DFT results

## BAsO3 (space group P-1)
r2SCAN+rVV10 results
remark: without LO-TO splitting
highest optical phonon frequency at Γ: 1278 cm^-1